Formula & Space group & Case & Functional & Remark & Substitution energy E$_{sub}$ [eV] \\
\hline
monoclinic Ag$_2$Ga$_2$S$_3$Te & C2, #5 & bromine substituting for sulfur (site 1 of 2), sublattice concentration 1/12 & hybrid DFT (HSE06) & doubtful: it includes the strain energy of another functional's geometry & 1.55 \\
monoclinic Ca$_2$HfZrSb$_4$ & P2/m, #10 & selenium substituting for antimony (next to 3 Ca, 1 Hf and 2 Zr), sublattice concentration 1/16 & hybrid DFT (HSE06) & - & -1.38 \\